Simulation summary

Pb$_{7}$Se$_{4}$Te$_{3}$ [#8], Cl$_{\mathrm{Se}}$ center (site 2 of 4), 1 out of 12
functional: SevenNet-0 (machine-learned potential)
substitution energy: -0.86 eV

La$_{2}$IrGe$_{3}$ [#69], Mn$_{\mathrm{Ir}}$ center, 1 out of 4
functional: DFT-HSE06
remark: doubtful
substitution energy: 1.65 eV